PBEsol predicts that the (10-10) face of rhombohedral scandium sesquisulfide (Sc2S3) in R-3c, No. 167 (5.5 Å thick) has a calculated VBM–CBM gap of 1.79 eV. In the lab, bulk Sc2S3 (Fddd) shows a band gap of 2.8 eV.

HSE03 gives the (11-20) face of hexagonal Zr4GeC2As in P-6m2, No. 187 (6.7 Å thick) a calculated VBM–CBM gap of 0.00 eV.

r2SCAN predicts that the (110) surface of Ti2WRu in P4/mmm (4.3 Å film) has a calculated VBM–CBM gap of 0.00 eV.

PBEsol predicts that tetragonal BiAg2BaAs in P4/nmm, No. 129 has a calculated VBM–CBM gap of 0.00 eV.

HSEsol gives a thin (11-20)-oriented layer of PdScSi (slab thickness of about 11 Å, indexed in the ordered cell, Pd atoms nearest the surface replaced with Ni) a calculated VBM–CBM gap of 0.00 eV.

HSE06 predicts that hexagonal GaHf4AsN2 in P-6m2, No. 187 has a calculated VBM–CBM gap of 0.00 eV.

r2SCAN gives HfZrGe2 in Pmc21 a calculated VBM–CBM gap of 0.00 eV.

HSE06 predicts that orthorhombic Cd2Sn4Te5S in Cmmm, No. 65 has a calculated VBM–CBM gap of 0.00 eV.